Simulation summary

At the r²SCAN+rVV10 level, Nb replacing Ge in alpha-germanium monoselenide (Pnma, #62) shows a distance from the Nb atom to its nearest neighbour, Se (charge +2) of 2.63 Å, a displacement of the Nb atom from the lattice site (charge +2) of 0.56 Å, a distance from the Nb atom to its nearest neighbour, Se (charge +1) of 2.60 Å, a displacement of the Nb atom from the lattice site (charge +1) of 0.57 Å, a distance from the Nb atom to its nearest neighbour, Se (charge 0) of 2.64 Å and a displacement of the Nb atom from the lattice site (charge 0) of 0.83 Å.